NH3 on Ir(111) with 1.9 preadsorbed CH2CHCH2 per nm², 1.03 nm² cell; rev-vdW-DF2; minimum bond length from adsorbed-species nitrogen to surface iridium: 2.16 angstrom; adsorbate N–H bond length: 1.02 angstrom